First-principles data

[PBEsol ΔSCF on r2SCAN+rVV10 geometries] clean (001) face of TiSi2 in the C54 structure, surface Ti atom (bonded to 2 H and 7 Si; level with the adsorbate-free surface's top heavy atom) beside intact adsorbed trisilylamine, at a coverage of 0.64/nm² (remark: its lab check passed, but had no case like this; the thin slab distorts; the surface is metastable, as it has a lower form; its calibration, in a metal, may not carry over; at best metastable, as a reacted form is lower; a bond of the surface opens): core-level Ti 2p3/2 binding energy (from the Fermi level, calibrated to one measured line) = 453.92 eV